Computed values

## amorphous HfO2 with 6.7 OH per nm², reaction O-H* + HfCpCl3 → O-Hf(C5H5)Cl2* + HCl (HfCpCl3 = trichloro(cyclopentadienyl)hafnium), 1.19 nm² cell
HSE06-D3(BJ)//r2SCAN+rVV10 results
remark: not checked against measurements; one patch of a glass that a learned potential made
energy of the separated products relative to the separated reactants: -1.26 eV

## splitting of surface-bound HCl into chlorine and hydrogen adatoms on the (111) face of rhodium precovered with 6.0 iodine atoms per square nanometer, simulation cell of 1.01 nm² in the surface plane
RPBE//rev-vdW-DF2 results
reverse activation energy relative to the separately adsorbed products: 0.66 eV

## non-crystalline In–Ga–Zn oxide with [In]:[Ga]:[Zn] = 3:1:2, O atom (bonded to 1 In and 3 Zn at 1.99 to 2.11 Å), melt-quench model no. 4, without defects
LAK on r2SCAN geometries results
remark: such values missed their lab check; a learned potential made the glass
¹⁷O quadrupole coupling constant (C_Q): -2.55 MHz

## an isolated pair of neutral Mg and I atoms, lowest electronic state found, head-on collision, by centre-of-mass energy
scalar-relativistic r2SCAN results
remark: not checked against measurements
apsis of the collision at 1000 eV: 0.535 Å
apsis of the collision at 3000 eV: 0.3588 Å

## a free-standing (101) film of 4 cation layers cut from polar orthorhombic (Pca21) Hf0.5Zr0.5O2, polar axis c, Hf and Zr in alternate planes, 1×2 cell, with 1 × (O²⁻ added on the positive face and O²⁻ taken off on the negative face) per 74 Å² cell
r2SCAN+rVV10 results
remark: not checked against measurements
parent-crystal ΔE vs. bulk monoclinic (P21/c): 38.7 meV per cation

## β-Ga2O3 [C2/m], vacancy of O next to a vacancy of O, on the O site with 3 Ga neighbours at a mean 1.91 Å and the O site with 3 Ga neighbours at a mean 1.87 Å, net spin 1 μB at charge +1 and 0 μB at charge 0, in a metastable form at charge 0
r2SCAN + one-dimensional multiphonon theory with HSE06 coupling results
remark: one charge is never the lowest (negative U); the host also self-traps holes; such values missed their lab check badly, and real capture can be far faster
direct NMP hole capture cross section, 300 K, charge state 0: 2.7e-20 cm²

## wurtzite GaN [P63mc], Au on Ga's site, with the pure elements as reservoirs
r2SCAN with HSE06 band edges results
remark: not checked against measurements
formation energy (EF = Eg/2): 6.47 eV
lowest-formation-energy charge state at midgap: 0.00 e

## the gas-phase dissociation GaBr3(SMe2)⁻ (in loosely held pieces) → GaBr2(SMe2)⁻ + Br
ωB97M-V//ωB97X-D3(BJ) results
remark: not checked against measurements
ΔE of dissociation at 0 K: 2.20 eV